Calculated properties

Calculations on Sr2H2BrI [P4mm] with PET-MAD-S 1.6+D3(BJ) (machine-learned potential) yield an elastic constant C44 of 22.59 GPa, a Poisson's ratio (Hill average) of 0.228, a longitudinal speed of sound in a polycrystal of 3.553 km/s, a transverse speed of sound in a polycrystal of 2.111 km/s and an elastic Debye temperature of 242.8 K. With GGA-PBEsol, we obtain for HfTaNbAu [F-43m] a resistivity at 300 K of 30.1 μΩ cm. With LDA, we obtain for RbCdClBr2 [P21/m] (-0.75% biaxial strain in the (001) plane) an energy relative to the unstrained cell of 0.326 meV/atom and a mean in-plane stress, positive in tension of -0.226 GPa. With r²SCAN, we obtain for Si2CGe [P-4m2] ([100] axis strained uniaxially by -1%) a density of states within about 0.2 eV of the Fermi level of 0.047 states/eV per atom, an energy relative to the unstrained cell of 1.105 meV/atom and a uniaxial stress, positive in tension of -2.163 GPa.